First-principles data

| Formula | Case | Method | Remark | Result |
|---|---|---|---|---|
| the gas-phase dissociative electron attachment e⁻ + Hacac → acac⁻ + H | parent molecule: acetylacetone (enol), acac: the neutral radical of the acetylacetonato ligand | CCSD(T)//ωB97X-D3(BJ) | not checked against measurements | E<sub>th</sub> (thermochemical, 0 K) 1.30 eV |
| unimolecular decomposition of the free PtCl₃ cation to Cl + PtCl₂⁺ | - | ωB97M-V//ωB97X-D3(BJ) | not checked against measurements | fragmentation energy at 0 K 2.29 eV |
| β-gallia | As-on-O substitution, three-coordinate oxygen site bonded to two tetrahedral gallium atoms, defect charge +1, 1 × 10²⁰ defects per cm³, scattering by free carriers excluded, orientationally averaged | r2SCAN + T-matrix and Boltzmann transport | this method missed its lab check on dopants that give free carriers; the defect's scattering is probably a little low; probably a little high, from the phonon mesh | phonon thermal conductivity degradation (T = 300 K) 25 %; defect contribution to the thermal resistivity at room temperature 18 m K/kW |
| gas-phase reaction Ca(NEt2)2 → Ca(NHEt)(NEt2) + C2H4 | - | ωB97M-V//PBE0-D3(BJ) | not checked against measurements | molar enthalpy of reaction, Δ_rH_m, at 298 K 84.7 kJ/mol; ΔG (298 K, 1 bar) 34 kJ/mol; ΔG (500 K, 1 bar) -1 kJ/mol; ΔG (700 K, 1 bar) -36 kJ/mol |